DFT results

- intermetallic NiPt4Al5 in P4/mmm, no. 123: LDA (VWN) density of states within about 0.2 eV of the Fermi energy 0.355 states/eV per atom